Simulation summary

Task: estimate the r2SCAN with spin–orbit coupling result for p-type conduction in Ca4SbAsO (I4mm, No. 107).
Answer: Seebeck coefficient (1e+18 cm⁻³ doping, 300 K) 407 μV K⁻¹, Seebeck coefficient (1e+19 cm⁻³ doping, 300 K) 221 μV K⁻¹, Seebeck coefficient (1e+20 cm⁻³ doping, 300 K) 100 μV K⁻¹ and Seebeck coefficient (1e+21 cm⁻³ doping, 300 K) 32 μV K⁻¹

Q: What does HSE06 with spin–orbit coupling give for p-type conduction in PNF2 (Cmc21, No. 36)?
A: The Seebeck coefficient (1e+18 cm⁻³ doping, 300 K) is 793 μV K⁻¹, the Seebeck coefficient (1e+19 cm⁻³ doping, 300 K) is 595 μV K⁻¹, the Seebeck coefficient (1e+20 cm⁻³ doping, 300 K) is 397 μV K⁻¹ and the Seebeck coefficient (1e+21 cm⁻³ doping, 300 K) is 202 μV K⁻¹.

Task: estimate the r2SCAN with spin–orbit coupling result for holes in cubic BaZrO3 (Pm-3m).
Answer: Seebeck coefficient (1e+18 cm⁻³ doping, 300 K) 742 μV K⁻¹, Seebeck coefficient (1e+19 cm⁻³ doping, 300 K) 544 μV K⁻¹, Seebeck coefficient (1e+20 cm⁻³ doping, 300 K) 347 μV K⁻¹ and Seebeck coefficient (1e+21 cm⁻³ doping, 300 K) 161 μV K⁻¹

Task: estimate the r2SCAN with spin–orbit coupling result for p-type conduction in CsTa(PO4)2 (C2/m, No. 12) (remark: The holes are so heavy that they may hop rather than move in bands, which the calculation assumes).
Answer: Seebeck coefficient (1e+18 cm⁻³ doping, 300 K) 717 μV K⁻¹, Seebeck coefficient (1e+19 cm⁻³ doping, 300 K) 519 μV K⁻¹, Seebeck coefficient (1e+20 cm⁻³ doping, 300 K) 321 μV K⁻¹ and Seebeck coefficient (1e+21 cm⁻³ doping, 300 K) 124 μV K⁻¹

Task: estimate the HSE06 with spin–orbit coupling result for holes in Zn3In2S6 (P3m1).
Answer: Seebeck coefficient (1e+18 cm⁻³ doping, 300 K) 511 μV K⁻¹, Seebeck coefficient (1e+19 cm⁻³ doping, 300 K) 317 μV K⁻¹, Seebeck coefficient (1e+20 cm⁻³ doping, 300 K) 145 μV K⁻¹ and Seebeck coefficient (1e+21 cm⁻³ doping, 300 K) 11 μV K⁻¹

Q: What does r2SCAN with spin–orbit coupling give for n-type carriers in sodium hexafluorogallate (Na3GaF6) (P21/c, No. 14)?
A: The Seebeck coefficient (1e+18 cm⁻³ doping, 300 K) is -422 μV K⁻¹, the Seebeck coefficient (1e+19 cm⁻³ doping, 300 K) is -230 μV K⁻¹ and the Seebeck coefficient (1e+20 cm⁻³ doping, 300 K) is -77 μV K⁻¹.

Task: estimate the r2SCAN with spin–orbit coupling result for p-type conduction in sodium hydrogen sulfide (NaSH) (P21/m, No. 11).
Answer: Seebeck coefficient (1e+18 cm⁻³ doping, 300 K) 679 μV K⁻¹, Seebeck coefficient (1e+19 cm⁻³ doping, 300 K) 482 μV K⁻¹, Seebeck coefficient (1e+20 cm⁻³ doping, 300 K) 291 μV K⁻¹ and Seebeck coefficient (1e+21 cm⁻³ doping, 300 K) 130 μV K⁻¹

Task: estimate the r2SCAN with spin–orbit coupling result for n-type carriers in lapieite (CuNiSbS3) (remark: The undoped crystal's own electrons and holes change the coefficient by 10 μV/K or more up to 10¹⁹ per cm³ at 600 K and up to 10²⁰ at 900 K, and the second set's often at heavier doping and lower temperature too. Those values, of which some even have their sign reversed, hang on the gap, and on giving electrons and holes the same relaxation time. r2SCAN usually makes a gap too narrow. HSE06 gives these bands a gap of 1.39 eV).
Answer: Seebeck coefficient (1e+18 cm⁻³ doping, 300 K) -548 μV K⁻¹, Seebeck coefficient (1e+19 cm⁻³ doping, 300 K) -355 μV K⁻¹, Seebeck coefficient (1e+20 cm⁻³ doping, 300 K) -197 μV K⁻¹ and Seebeck coefficient (1e+21 cm⁻³ doping, 300 K) -90 μV K⁻¹

Q: What does r2SCAN with spin–orbit coupling give for n-type carriers in BaZn2O3 (Immm, No. 71)?
A: The Seebeck coefficient (1e+18 cm⁻³ doping, 300 K) is -350 μV K⁻¹, the Seebeck coefficient (1e+19 cm⁻³ doping, 300 K) is -166 μV K⁻¹ and the Seebeck coefficient (1e+20 cm⁻³ doping, 300 K) is -47 μV K⁻¹.

Task: estimate the HSE result for p-type conduction in NdRh3C (Pm-3m, No. 221).
Answer: Seebeck coefficient (1e+18 cm⁻³ doping, 300 K) -5 μV K⁻¹, Seebeck coefficient (1e+19 cm⁻³ doping, 300 K) -5 μV K⁻¹, Seebeck coefficient (1e+20 cm⁻³ doping, 300 K) -5 μV K⁻¹ and Seebeck coefficient (1e+21 cm⁻³ doping, 300 K) 0 μV K⁻¹

Q: What does HSE06 with spin–orbit coupling give for n-type carriers in CaSbAsO6 (P-31c, No. 163)?
A: The Seebeck coefficient (1e+18 cm⁻³ doping, 300 K) is -387 μV K⁻¹, the Seebeck coefficient (1e+19 cm⁻³ doping, 300 K) is -198 μV K⁻¹ and the Seebeck coefficient (1e+20 cm⁻³ doping, 300 K) is -60 μV K⁻¹.

Q: What does r2SCAN with spin–orbit coupling give for electrons in Ag2SeF6 (C2/m)?
A: The Seebeck coefficient (1e+18 cm⁻³ doping, 300 K) is -554 μV K⁻¹, the Seebeck coefficient (1e+19 cm⁻³ doping, 300 K) is -358 μV K⁻¹, the Seebeck coefficient (1e+20 cm⁻³ doping, 300 K) is -189 μV K⁻¹ and the Seebeck coefficient (1e+21 cm⁻³ doping, 300 K) is -98 μV K⁻¹.

Task: estimate the HSE06 with spin–orbit coupling result for n-type carriers in lanthanum vanadate (LaVO4) (P21/c, No. 14).
Answer: Seebeck coefficient (1e+18 cm⁻³ doping, 300 K) -753 μV K⁻¹, Seebeck coefficient (1e+19 cm⁻³ doping, 300 K) -555 μV K⁻¹, Seebeck coefficient (1e+20 cm⁻³ doping, 300 K) -357 μV K⁻¹ and Seebeck coefficient (1e+21 cm⁻³ doping, 300 K) -160 μV K⁻¹

Task: estimate the r2SCAN with spin–orbit coupling result for n-type carriers in AgCdGaTe3 (Cm, No. 8) (remark: The undoped crystal's own electrons and holes change the coefficient by 10 μV/K or more up to 10¹⁸ per cm³ at 600 K and up to 10¹⁹ at 900 K, and the second set's often at heavier doping and lower temperature too. Those values hang on the gap, and on giving electrons and holes the same relaxation time. r2SCAN usually makes a gap too narrow. HSE06 gives these bands a gap of 0.61 eV).
Answer: Seebeck coefficient (1e+18 cm⁻³ doping, 300 K) -170 μV K⁻¹, Seebeck coefficient (1e+19 cm⁻³ doping, 300 K) -73 μV K⁻¹ and Seebeck coefficient (1e+20 cm⁻³ doping, 300 K) -65 μV K⁻¹

Task: estimate the HSE06 with spin–orbit coupling result for p-type conduction in NaCuTe (P4/nmm, No. 129).
Answer: Seebeck coefficient (1e+18 cm⁻³ doping, 300 K) 394 μV K⁻¹, Seebeck coefficient (1e+19 cm⁻³ doping, 300 K) 213 μV K⁻¹, Seebeck coefficient (1e+20 cm⁻³ doping, 300 K) 102 μV K⁻¹ and Seebeck coefficient (1e+21 cm⁻³ doping, 300 K) 43 μV K⁻¹

Q: What does r2SCAN with spin–orbit coupling give for n-type carriers in Ga4SnO7 (Pmn21, No. 31)?
A: The Seebeck coefficient (1e+18 cm⁻³ doping, 300 K) is -466 μV K⁻¹, the Seebeck coefficient (1e+19 cm⁻³ doping, 300 K) is -272 μV K⁻¹, the Seebeck coefficient (1e+20 cm⁻³ doping, 300 K) is -102 μV K⁻¹ and the Seebeck coefficient (1e+21 cm⁻³ doping, 300 K) is -26 μV K⁻¹.

Task: estimate the HSE result for p-type conduction in pyrochlore Nd2Pt2O7.
Answer: Seebeck coefficient (1e+18 cm⁻³ doping, 300 K) 705 μV K⁻¹, Seebeck coefficient (1e+19 cm⁻³ doping, 300 K) 507 μV K⁻¹, Seebeck coefficient (1e+20 cm⁻³ doping, 300 K) 310 μV K⁻¹ and Seebeck coefficient (1e+21 cm⁻³ doping, 300 K) 126 μV K⁻¹

Q: What does HSE06 with spin–orbit coupling give for p-type conduction in SrIn2P2 (R-3m, No. 166)?
A: The Seebeck coefficient (1e+18 cm⁻³ doping, 300 K) is 332 μV K⁻¹, the Seebeck coefficient (1e+19 cm⁻³ doping, 300 K) is 152 μV K⁻¹ and the Seebeck coefficient (1e+20 cm⁻³ doping, 300 K) is 44 μV K⁻¹.

Q: What does r2SCAN with spin–orbit coupling give for electrons in La2N2S (C2/c) (remark: The undoped crystal's own electrons and holes change the coefficient by 10 μV/K or more up to 10¹⁹ per cm³ at 900 K, and the second set's often at heavier doping and lower temperature too. Those values hang on the gap, and on giving electrons and holes the same relaxation time. r2SCAN usually makes a gap too narrow. HSE06 gives these bands a gap of 1.26 eV)?
A: The Seebeck coefficient (1e+18 cm⁻³ doping, 300 K) is -490 μV K⁻¹, the Seebeck coefficient (1e+19 cm⁻³ doping, 300 K) is -308 μV K⁻¹, the Seebeck coefficient (1e+20 cm⁻³ doping, 300 K) is -188 μV K⁻¹ and the Seebeck coefficient (1e+21 cm⁻³ doping, 300 K) is -89 μV K⁻¹.

Task: estimate the r2SCAN with spin–orbit coupling result for electrons in Na5MoO4N (Cmcm).
Answer: Seebeck coefficient (1e+18 cm⁻³ doping, 300 K) -658 μV K⁻¹, Seebeck coefficient (1e+19 cm⁻³ doping, 300 K) -460 μV K⁻¹, Seebeck coefficient (1e+20 cm⁻³ doping, 300 K) -267 μV K⁻¹ and Seebeck coefficient (1e+21 cm⁻³ doping, 300 K) -98 μV K⁻¹

Q: What does HSE06 with spin–orbit coupling give for n-type carriers in calcium pyrotantalate (Ca2Ta2O7) (C2/m, No. 12)?
A: The Seebeck coefficient (1e+18 cm⁻³ doping, 300 K) is -754 μV K⁻¹, the Seebeck coefficient (1e+19 cm⁻³ doping, 300 K) is -556 μV K⁻¹, the Seebeck coefficient (1e+20 cm⁻³ doping, 300 K) is -358 μV K⁻¹ and the Seebeck coefficient (1e+21 cm⁻³ doping, 300 K) is -159 μV K⁻¹.

Task: estimate the r2SCAN with spin–orbit coupling result for n-type carriers in LaTiGe3 (P63/mmc, No. 194) (remark: The undoped crystal's own electrons and holes change the coefficient by 10 μV/K or more up to 10²¹ per cm³ at 300 K, up to 10²¹ at 600 K and up to 10²¹ at 900 K, and the second set's often at heavier doping and lower temperature too. Those values hang on the overlap, and on giving electrons and holes the same relaxation time. HSE06 gives these bands no gap).
Answer: Seebeck coefficient (1e+18 cm⁻³ doping, 300 K) -6 μV K⁻¹, Seebeck coefficient (1e+19 cm⁻³ doping, 300 K) -6 μV K⁻¹, Seebeck coefficient (1e+20 cm⁻³ doping, 300 K) -7 μV K⁻¹ and Seebeck coefficient (1e+21 cm⁻³ doping, 300 K) -11 μV K⁻¹

Q: What does HSE06 with spin–orbit coupling give for n-type carriers in Rb2(H3PO4)(SeO4) (Pc, No. 7)?
A: The Seebeck coefficient (1e+18 cm⁻³ doping, 300 K) is -430 μV K⁻¹, the Seebeck coefficient (1e+19 cm⁻³ doping, 300 K) is -237 μV K⁻¹, the Seebeck coefficient (1e+20 cm⁻³ doping, 300 K) is -82 μV K⁻¹ and the Seebeck coefficient (1e+21 cm⁻³ doping, 300 K) is -18 μV K⁻¹.

Q: What does r2SCAN with spin–orbit coupling give for p-type conduction in rock salt quicklime (Fm-3m, No. 225)?
A: The Seebeck coefficient (1e+18 cm⁻³ doping, 300 K) is 645 μV K⁻¹, the Seebeck coefficient (1e+19 cm⁻³ doping, 300 K) is 448 μV K⁻¹, the Seebeck coefficient (1e+20 cm⁻³ doping, 300 K) is 259 μV K⁻¹ and the Seebeck coefficient (1e+21 cm⁻³ doping, 300 K) is 103 μV K⁻¹.

Task: estimate the HSE06 with spin–orbit coupling result for p-type conduction in CsK2Sc(PO4)2 (P-3m1, No. 164).
Answer: Seebeck coefficient (1e+18 cm⁻³ doping, 300 K) 770 μV K⁻¹, Seebeck coefficient (1e+19 cm⁻³ doping, 300 K) 571 μV K⁻¹, Seebeck coefficient (1e+20 cm⁻³ doping, 300 K) 375 μV K⁻¹ and Seebeck coefficient (1e+21 cm⁻³ doping, 300 K) 186 μV K⁻¹

Task: estimate the HSE06 with spin–orbit coupling result for n-type carriers in copper germanium selenide (Cu2GeSe3) (Cc, No. 9).
Answer: Seebeck coefficient (1e+18 cm⁻³ doping, 300 K) -176 μV K⁻¹, Seebeck coefficient (1e+19 cm⁻³ doping, 300 K) -65 μV K⁻¹ and Seebeck coefficient (1e+20 cm⁻³ doping, 300 K) -64 μV K⁻¹

Q: What does r2SCAN with spin–orbit coupling give for n-type carriers in Ag5ScF8 (C2, No. 5)?
A: The Seebeck coefficient (1e+18 cm⁻³ doping, 300 K) is -413 μV K⁻¹, the Seebeck coefficient (1e+19 cm⁻³ doping, 300 K) is -222 μV K⁻¹ and the Seebeck coefficient (1e+20 cm⁻³ doping, 300 K) is -73 μV K⁻¹.

Task: estimate the HSE06 with spin–orbit coupling result for n-type carriers in Bi4GeTe7 (P-3m1, No. 164).
Answer: Seebeck coefficient (1e+18 cm⁻³ doping, 300 K) -71 μV K⁻¹, Seebeck coefficient (1e+19 cm⁻³ doping, 300 K) -100 μV K⁻¹ and Seebeck coefficient (1e+20 cm⁻³ doping, 300 K) -57 μV K⁻¹

Q: What does HSE06 with spin–orbit coupling give for holes in BaCuScS3 (Cmcm)?
A: The Seebeck coefficient (1e+18 cm⁻³ doping, 300 K) is 467 μV K⁻¹, the Seebeck coefficient (1e+19 cm⁻³ doping, 300 K) is 275 μV K⁻¹, the Seebeck coefficient (1e+20 cm⁻³ doping, 300 K) is 125 μV K⁻¹ and the Seebeck coefficient (1e+21 cm⁻³ doping, 300 K) is 52 μV K⁻¹.

Q: What does r2SCAN with spin–orbit coupling give for p-type conduction in chalcopyrite silver aluminium sulfide?
A: The Seebeck coefficient (1e+18 cm⁻³ doping, 300 K) is 749 μV K⁻¹, the Seebeck coefficient (1e+19 cm⁻³ doping, 300 K) is 551 μV K⁻¹, the Seebeck coefficient (1e+20 cm⁻³ doping, 300 K) is 354 μV K⁻¹ and the Seebeck coefficient (1e+21 cm⁻³ doping, 300 K) is 166 μV K⁻¹.

Q: What does HSE06 with spin–orbit coupling give for n-type carriers in SrLaAuO3 (Cmcm, No. 63)?
A: The Seebeck coefficient (1e+18 cm⁻³ doping, 300 K) is -583 μV K⁻¹, the Seebeck coefficient (1e+19 cm⁻³ doping, 300 K) is -384 μV K⁻¹, the Seebeck coefficient (1e+20 cm⁻³ doping, 300 K) is -187 μV K⁻¹ and the Seebeck coefficient (1e+21 cm⁻³ doping, 300 K) is -31 μV K⁻¹.

Task: estimate the r2SCAN with spin–orbit coupling result for n-type carriers in ordered W0.25Mo0.75Se2 (P-6m2, No. 187) (remark: The undoped crystal's own electrons and holes change the coefficient by 10 μV/K or more up to 10¹⁸ per cm³ at 900 K, and the second set's often at heavier doping and lower temperature too. Those values hang on the gap, and on giving electrons and holes the same relaxation time. r2SCAN usually makes a gap too narrow).
Answer: Seebeck coefficient (1e+18 cm⁻³ doping, 300 K) -574 μV K⁻¹, Seebeck coefficient (1e+19 cm⁻³ doping, 300 K) -377 μV K⁻¹, Seebeck coefficient (1e+20 cm⁻³ doping, 300 K) -192 μV K⁻¹ and Seebeck coefficient (1e+21 cm⁻³ doping, 300 K) -80 μV K⁻¹